Calculated properties

With HISS + one-dimensional multiphonon theory with HSE06 coupling, we obtain for a defect pair of a vacant O site and an Al-on-Hf substitution in monoclinic HfO2 [P21/c, #14] (on the O site with 3 Hf neighbours at a mean 2.08 Å, net spin 1 μB at charge +2 and 0 μB at charge +1, in a metastable form at charge +1) (remark: the host also self-traps holes; from an extrapolated curve; such values missed their lab check badly, and real capture can be far faster) a hole-capture cross section of the +1 charge state at 300 K, direct multiphonon process of 7.8e-18 cm².

With RPBE//rev-vdW-DF2, we obtain for the reaction SiHF3* → SiHF2* + F* on Si-terminated ZrSi2(021) (axes c < a < b) (remark: not checked against measurements) a ΔrE for separately adsorbed species of -0.35 eV.

With optB88-vdW//rev-vdW-DF2, we obtain for the reaction Ti(CH3CH(CH3)O)4* → Ti(CH3CH(CH3)O)3(CH3C(CH3)O)* + H* on Si/Ti-terminated C54-TiSi2(131) (axes a < b < c) (remark: the same calculation in rev-vdW-DF2 missed its lab check) an Ea from the adsorbed reactant of 1.32 eV and an energy of the activated complex relative to the reactant in the gas phase of -2.69 eV.

With r²SCAN+rVV10, we obtain for trivalent Si center back-bonded to two Si atoms and one O atom near the Si(001)/SiO2 interface (1.2 Å into the Si from interface 1, total charge 0, reaction: Si-Cl + H2O → Si-OH + HCl) (remark: one path at one site in one model; an end point may not be fully relaxed; not checked against measurements) an activation barrier in the forward direction of 1.21 eV, a reverse reaction barrier of 0.14 eV and a reaction energy, ΔE of 1.07 eV.

With ωB97M-V//ωB97X-D3(BJ), we obtain for gaseous AlMe2(AsH3)⁻ (in loosely held pieces, anion of: (arsine)dimethylaluminium) a ground state multiplicity M of 1.

Calculations on the reaction AlH(CH3)2* → AlH(CH3)* + CH3* on Al/Ni-terminated NiAl(110) precovered with 2.4 (Cp) per nm² (1.64 nm² cell) with RPBE//rev-vdW-DF2 (remark: the search may have missed a lower arrangement of the layer; any barrier to entering the layer is left out) yield an energy of the activated complex relative to the reactant in the gas phase of 0.10 eV.

Calculations on gaseous V(OiPr)2 (name: diisopropoxovanadium) with G0W0@ωB97X-D3(BJ)//ωB97X-D3(BJ) (remark: not checked against measurements) yield an EB of occupied level 13 (numbered from the HOMO, degenerate levels grouped) of 16.3 eV, an EB of occupied level 14 (numbered from the HOMO, degenerate levels grouped) of 19.0 eV, an EB of occupied level 15 (numbered from the HOMO, degenerate levels grouped) of 19.3 eV, an EB of occupied level 16 (numbered from the HOMO, degenerate levels grouped) of 22.4 eV, an EB of occupied level 17 (numbered from the HOMO, degenerate levels grouped) of 24.2 eV and an EB of occupied level 18 (numbered from the HOMO, degenerate levels grouped) of 29.8 eV.

With DD-PBE0 on HSE06 geometries, we obtain for C on O's site next to Si on Ga's site in β-Ga2O3 [C2/m] (charge 0, spin 1/2, on the Ga site with 4 O at a mean 1.84 Å and the O site with 3 Ga at a mean 1.87 Å, about C1 symmetry, nucleus: O with 1 Si at 1.67 Å and 2 Ga at 2.01 to 2.06 Å, 2.8 Å from the atom with the most spin) a ¹⁷O A_iso of -9.46 MHz, a ¹⁷O anisotropic HFCC A_aniso (A∥ = A_iso + 2A_aniso) of -3.88 MHz, a ¹⁷O CQ of 4.62 MHz and a Voronoi atomic spin population ρ of 0.023 electrons.

Calculations on a surface W atom (bonded to 10 W, and to O of the adsorbate; 0.1 Å above the adsorbate-free surface's top heavy atom; one of 4 alike) beside reacted BuPO3H2 (split into C4H10O2P (on W) and OH (on W)) on adsorbate-free W (110) facet (coverage 0.67 per nm²) with r²SCAN on r²SCAN+rVV10 geometries (remark: other products may be lower) yield a Bader charge on W in the ground state of 0.22 e, a final-state Bader charge of W, including the core-hole charge of -0.36 e and a range of initial-state W 4f7/2 core-level shifts among like atoms (max − min) of 0.13 eV.

Calculations on Be on B's site next to Be on B's site in h-BN [P63/mmc] (at the measured lattice, charge 0, spin 1, about C1 symmetry, nucleus: Be with 3 N at 1.55 to 1.59 Å, part of the defect, 1.59 Å from the atom with the most spin) with DD-PBE0 on HSE06 geometries yield an isotropic hyperfine coupling constant for ⁹Be of 2.45 MHz, a dipolar hyperfine coupling constant T of ⁹Be (A∥ = a_iso + 2T) of -0.87 MHz, a CQ(⁹Be) of 2.40 MHz and a Voronoi atomic spin population ρ of 0.015 electrons.

With ωB97X-D3(BJ), we obtain for the transition state of the gas-phase oxidative addition Rh(EtCp)(CO) + CH3OH → RhH(CH3O)(EtCp)(CO) (singlet path) a magnitude of the imaginary vibrational frequency of 1176 1/cm and a total Hirshfeld charge of the reactant 1 fragment of 0.19 e.

Calculations on a Re interstitial in Si-I (charge 0, spin 1/2, about D2 symmetry, nucleus: Si with 4 Si at 2.35 to 2.36 Å, 4.5 Å from the atom with the most spin, mean of 4 alike, the higher in axial coupling's size of 2 such) with r²SCAN on HSE06 geometries (remark: the isotropic part lacks core polarization) yield an isotropic HFCC of ²⁹Si of -24.7 MHz and an A_dip(²⁹Si) (A∥ = A_iso + 2A_dip) of -0.71 MHz.

Calculations on a Ga atom (bonded to 4 O at 1.82 to 1.89 Å) in amorphous oxide with a metal composition of In:Ga:Zn = 2:3:1 (defect-free, quenched sample 4) with r²SCAN with semicore states (remark: such values missed their lab check; a learned potential made the glass) yield a nuclear quadrupole coupling constant C_Q of ⁷¹Ga of 14.2 MHz.

With rev-vdW-DF2//r²SCAN+rVV10, we obtain for the etch step HCl(g) → Cl (on 1 Y) + H (on 1 O) (HCl splitting its H-Cl bond, starting over Y and O) on hydroxylated bixbyite Y2O3(111), with 3.1 bridging OH per nm² (1.94 nm² cell) (remark: not checked against measurements) a reaction energy from the separated reactants to the product of -2.03 eV.

With r²SCAN+rVV10, we obtain for a C atom (bonded to 3 H and C; one of 3 alike) of intact adsorbed Al(OEt)3 on α-cristobalite SiO2(101) slab with single (Q3) silanols at a coverage of 4.9 nm⁻² (coverage 0.61 per nm²) a d(C–H) of 1.09 angstrom, an interatomic distance between bonded C atoms of 1.51 angstrom and a height along the surface normal, measured from the adsorbate-free slab's topmost heavy atom of 1.9 angstrom.

With PBEsol ΔSCF on r²SCAN+rVV10 geometries, we obtain for an O atom (bonded to C and Ti, and to 2 Mo of the surface) of intact adsorbed Ti(OiPr)4 on adsorbate-free Mo (110) facet (coverage 0.65 per nm²) (remark: not checked against measurements) a core-level O 1s binding-energy shift (relative to O bonded to C and Ti in gaseous Ti(OiPr)4, after adding the adsorbate-free surface's work function) of 0.48 eV.

With rev-vdW-DF2, we obtain for an ordered monolayer of the aminosilane C8H21NSi (O-H* + R-SiMe2(NMe2) → O-SiMe2R* + HNMe2, R = butyl) on hydroxylated alpha-Al2O3(1-102), 4.1 terminal OH nm⁻² and 4.1 bridging OH nm⁻² (2.05 molecules per nm², 1 per cell) (remark: this kind of calculation missed its lab check) a monolayer height, measured from the uncoated surface's highest atom to the molecules' highest atom with H omitted of 4.0 angstrom.

With r²SCAN-D4//rev-vdW-DF2, we obtain for gaseous ZrC20H40O5 in the saturated vapor over solid Zr2(thd)2(OiPr)6 (molecular crystal, space group P-1, 1 formula unit per primitive cell, an ordered model of a disordered crystal) (remark: the same calculation in rev-vdW-DF2 missed its lab check on differences between like compounds; melting and decomposition are ignored; this method overstates metal-organics' vapor pressures, on average over tenfold; a very soft mode may overstate the entropy and pressure) a mole fraction in the saturated vapor at a total pressure of 1 Torr of 0.28.

With HSE06 ΔSCF on r²SCAN+rVV10 geometries, we obtain for a C atom (in C12H10Co2O6; bonded to H, C and 2 Co) of reacted dicobalt hexacarbonyl tert-butylacetylene (rearranged) on hydroxylated m-ZrO2(-111) at a bridging OH coverage of 4.5 nm⁻² (coverage 0.75 per nm²) (remark: not checked against measurements; other products may be lower) a core-level C 1s binding-energy shift (relative to C bonded to H, C and 2 Co in gaseous CCTBA) of -0.58 eV.

With r²SCAN+rVV10, we obtain for the 6-cation-layer free-standing (0001) slab of hexagonal wurtzite GaN (P63mc) (2×2 cell, with 1 × (OH⁻ added on the positive face and H⁺ added on the negative face) per 35 Å² cell) (remark: not checked against measurements; without spin, though a triplet is lower in r2SCAN+rVV10; it may have no barrier to the lower form; only metastable) a percentage change from bulk in the separation of cation layers 1 and 2 (labelled from the positively polarised face) of 0.3 %, a percentage change from bulk in the separation of cation layers 2 and 3 (labelled from the positively polarised face) of -0.3 %, a percentage change from bulk in the separation of cation layers 3 and 4 (labelled from the positively polarised face) of -0.5 %, a percentage change from bulk in the separation of cation layers 4 and 5 (labelled from the positively polarised face) of -0.3 % and a percentage change from bulk in the separation of cation layers 5 and 6 (labelled from the positively polarised face) of 0.2 %.

Calculations on a single B-step kink (close-packed step, triangular microfacet) on (111) of Pt [Fm-3m, #225] (unreconstructed, from the vicinal (9 11 5) surface with kinks 6.9 Å apart and terraces 8.0 Å wide, mean over the Pt atoms with 9 neighbours within 3.32 Å) with DFT-PBEsol yield a z − z_bulk (z along the outward normal of the vicinal surface) of 0.01 angstrom, an average bond length change relative to bulk of -0.8 % and an εd − EF (occupied states only) of -2.84 eV.

With optB86b-vdW on r²SCAN geometries, we obtain for Ta diffusion by exchange with a vacancy in HfB2 [P6/mmm, #191] (on Hf's site, paired with a vacancy of Hf, rich limits set by the pure elements or spontaneous vacancies, ignoring other compounds) (remark: the same calculation in r2SCAN missed its lab check; may not be converged with the cell's size; diffusion in real samples may be far faster) an activation energy for diffusion including vacancy formation in the hafnium-rich limit of 11.61 eV and an activation energy for diffusion including vacancy formation in the boron-rich limit of 8.48 eV.

With harmonic transition-state theory on rev-vdW-DF2, we obtain for the reaction Al(iPr-amd)(CH3)2* → Al(CH3)2* + iPr-amd* on Al/Cu-terminated θ-CuAl2(101) (iPr-amd: N,N'-diisopropylacetamidinate) (remark: this method missed its lab check on barriers) a base-10 logarithm of the forward reaction rate constant in s⁻¹ at 200 °C of 10.9, a base-10 logarithm of the forward reaction rate constant in s⁻¹ at 300 °C of 11.2, a base-10 logarithm of the forward reaction rate constant in s⁻¹ at 400 °C of 11.5, a log10 of the reverse rate coefficient in s⁻¹ per surface site at 300 °C, for unit coverages of the reacting species of 8.0 and a common logarithm of the reaction probability per molecule striking the surface from the gas at 300 °C of -0.9.

Calculations on a Br interstitial in Ni3Si [Pm-3m, #221] (most stable site, Br takes a site of Si and pushes that atom out, Br next to 10 Ni, one Si atom moved from its own site to a site of Ni, host Ni displaced off the lattice sites) with DFT-r2SCAN yield a q_Bader(Br) of -0.37 e and a Br Bader volume of 14.5 Å3.